First-principles data

At the HSE06-D3(BJ)//r2SCAN+rVV10 level, the reaction Hf-O-H* + SiCl4 → Hf-O-SiCl3* + HCl (next cycle's ligand exchange; following O-H* + HfCl4 → O-HfCl3* + HCl and then O-HfCl3* + H2O → O-HfCl2(OH)* + HCl and then O-HfCl2(OH)* + H2O → O-HfCl(OH)2* + HCl and then O-HfCl(OH)2* + H2O → O-Hf(OH)3* + HCl; the grafted Hf is bonded to one O and one OH of the surface) on hydroxylated α-cristobalite SiO<sub>2</sub>(101) with 4.9 single silanols per nm² (1.63 nm² supercell) (remark: r2SCAN+rVV10 missed its lab check on barriers) shows an activation energy from an intermediate of 1.03 eV, an apparent barrier referenced to separated reactants of -0.19 eV, a reverse activation energy from an intermediate of 1.17 eV and an overall kinetic barrier for reaction and desorption (largest cumulative climb between any state and a later one) of 1.03 eV. According to PBEsol on HSE06 geometries, Sn on Ga's site next to interstitial F in InGaZnO4 (space group P2/m) (Ga and Zn ordered in rows, charge +1, spin 1/2, about Cs symmetry, nucleus: Ga with 4 O at 1.81 to 1.86 Å, 1.81 Å from the atom with the most spin) has a ⁶⁹Ga nuclear quadrupole coupling eQV_zz/h of 17.7 MHz and a Voronoi spin population of the atom of -0.004 electrons. According to hybrid DFT (HSE06), C<sub>O</sub> in m-HfO<sub>2</sub> (O site with Hf coordination number 3 and average bond distance 2.08 Å, supercell moment 1 μB for charge +5, 0 μB for charge +4) (remark: it has rearranged away from the named sites; one charge is never the lowest (negative U); the host also self-traps holes; such energies were too low in their lab check) has an optical ionization energy (vertical) for hole detrapping from charge +5 of 4.31 eV. At the r2SCAN-D4//ωB97X-D3(BJ) level, the Ga⁺ + NH<sub>3</sub> + 2e⁻ product channel in the electron ionization of gas-phase Ga(NH<sub>3</sub>) (remark: not checked against measurements) shows a thermodynamic threshold energy at 0 K of 6.59 eV. At the harmonic transition-state theory on r2SCAN+rVV10//rev-vdW-DF2 level, the reaction Ru(PhEt)(chd)* + O* → Ru(chd)* + cyclo[C(CH2CH3)CH(O)CHCHCHCH]* on Ru(10-15) (PhEt: ethylbenzene, chd: 1,3-cyclohexadiene) (remark: the same calculation in rev-vdW-DF2 missed its lab check on barriers; a bond is so stretched that an adsorbate may be little more than its pieces; the saddle is only one stage's, and another may be higher; the barrier may be far too high, as the path may not begin at the reactant's lowest pose; the path may not begin at the reactant's pose; DFT didn't follow the whole path) shows a log10 of the forward rate constant in site⁻¹ s⁻¹ at 200 °C and unit coverages of -18.1, a log10 of the forward rate constant in site⁻¹ s⁻¹ at 300 °C and unit coverages of -12.6 and a log10 of the forward rate constant in site⁻¹ s⁻¹ at 400 °C and unit coverages of -8.8. At the r2SCAN+rVV10 level, the reaction Mo(cht)(CO)3 → Mo(cht)(CO)2* + CO* (Mo(cht)(CO)3 = tricarbonyl(cycloheptatriene)molybdenum) at a full inhibitor layer of butanethiol (bound by BuSH → C4H9S* + ½ H2; 5.9 per nm²) on clean Mo(110) (surface cell area 1.54 nm²) (remark: not checked against measurements; the inhibitors move aside, over an unknown barrier; the top may be a constrained point on the way into the layer) shows a transition-state energy referenced to the reactants at infinite separation of 5.52 eV and a transition-state energy difference between the inhibited and uninhibited surfaces (inhibited − uninhibited, each at its best site) of 11.12 eV.